We ran PBE+D3(BJ) on Sn2ZrS5Se in P3m1, trigonal and found that its density is 4.623 g cm⁻³, its ⟨dNN⟩ is 2.589 angstrom, its a is 3.679 angstrom, its unit cell dimension c is 17.41 angstrom and its average distance from the Sn site to its 6 nearest neighbors is 2.609 angstrom.

When InBr in Pm-3m, cubic is calculated with PBE, the density is 5.067 g cm⁻³, the ⟨dNN⟩ is 3.461 angstrom, the a is 3.996 angstrom and the average distance from the In site to its 8 nearest neighbors is 3.461 angstrom. In experiments on InBr (orthorhombic, Cmcm), the density is 4.96 g/cm³ (298 K).

We ran PBEsol on PbZnSeTe in R3m and found that its density is 7.848 g cm⁻³, its ⟨dNN⟩ is 2.838 angstrom, its a is 4.130 angstrom, its unit cell dimension c is 20.59 angstrom and its average distance from the Zn site to its 6 nearest neighbors is 2.785 angstrom.

We ran PBE on In2Ag3Sn2 in C2/m, monoclinic and found that its density is 8.182 g cm⁻³, its ⟨dNN⟩ is 2.959 angstrom, its a is 5.912 angstrom, its b lattice parameter is 3.418 angstrom, its unit cell dimension c is 16.00 angstrom and its conventional unit cell angle β is 96.94 °.